{"formula": "orthorhombic Cd₄ZnS₄Te", "sg": "Imm2, No. 44", "case": "neutral S vacancy defect (Vac_S) (site 3 of 4), 30-site supercell", "xc": "LDA", "calculated max. energy gap near EF [eV]": 0.819, "calculated HOMO-LUMO energy gap ΔEHL [eV]": 0.819}
{"formula": "HgZn2S3", "sg": "R3", "xc": "WC", "calculated max. energy gap near EF [eV]": 0.869, "calculated HOMO-LUMO energy gap ΔEHL [eV]": 0.869}
{"formula": "Sr2AlNbO6", "sg": "I4/m", "xc": "r²SCAN", "calculated max. energy gap near EF [eV]": 3.537, "calculated HOMO-LUMO energy gap ΔEHL [eV]": 3.537}
{"formula": "MgHg3Se2Te2", "sg": "Cmm2", "xc": "evGW0@r²SCAN", "calculated max. energy gap near EF [eV]": 0.452, "calculated HOMO-LUMO energy gap ΔEHL [eV]": 0.452}